First-principles data

Within B1WC, LiInO2 (space group P3m1) is found to have a calculated smallest direct gap of 3.824 eV. Within hybrid DFT (HSE06), AlInPAs (space group Pmm2) ((001)-plane biaxial strain: +3%, cell clamped out of plane) is found to have a calculated smallest direct gap of 1.532 eV. Within r2SCAN+D4, silver bismuth fluoride (AgBiF4) (space group I41/amd) is found to have a calculated smallest direct gap of 3.467 eV. Within DD-PBE0, CaMgHf2O6 (space group Imm2) is found to have a calculated smallest direct gap of 6.159 eV. wurtzite BeTe was studied in SCAN+rVV10, where its calculated smallest direct gap equals 3.105 eV. As measured, BeTe (F-43m) has a smallest direct gap of 4.1 eV (298 K). α-V2Zn2O7 (space group C2/c) (biaxial ε∥ = +2%, (001) plane) was studied in DFT (LDA), where its calculated smallest direct gap equals 2.557 eV. Within DD-RSH-CAM+SOC, Cd3ZnTe3S (space group Pmm2) (-2% uniaxial strain along [001]) is found to have a calculated smallest direct gap of 1.443 eV. Ag2MgGeS4 (space group I-42m) was studied in WC, where its calculated smallest direct gap equals 0.816 eV.